Calculated properties

compound, symmetry, case, observed, functional, remark, result
GeSiO4, Cmmm, -, -, r2SCAN+D3(BJ), -, volume 8.5 Å^3/atom
SrIn2PbCl6, R3, -, -, PET-MAD-S 1.6 (machine-learned potential), -, enthalpy of formation -1.63 eV per atom
2H-SnS2, P-3m1, -3% biaxial strain in the (0001) plane, "unstrained SnS2 (CdI2 type, P-3m1): smallest direct gap 2.88 eV (single crystal, forbidden direct transitions, optical absorption)", DD-r2SCANH, -, computed direct band gap 3.045 eV
Sc2S2Te, P-3m1, -, -, PBEsol, -, electron band mass 0.81 m0
Li2SrO2, P-3m1, -, -, PBEsol+D3, without LO-TO splitting, highest optical phonon frequency at Γ 564 cm⁻¹
SrPd2In, P63/mmc, -, -, r²SCAN, -, density of states N(E) averaged over approximately EF ± 0.2 eV 0.459 states/eV per atom
Sr2MgZn, P4/mmm, shear strain of +2.25% between the [100] and [001] directions, -, PBEsol+SOC, -, computed band gap 0.00 eV
In5NP4, R3m, -, -, GFN1-xTB (tight binding), -, elastic stiffness coefficient c44 19.95 GPa; Hill-averaged Poisson ratio 0.337; calculated Vickers hardness (empirical relation) 3.631 GPa; longitudinal sound speed in the polycrystalline material 4.533 km/s; vt (polycrystal) 2.246 km/s; elastic-constant Debye temperature TD 257.4 K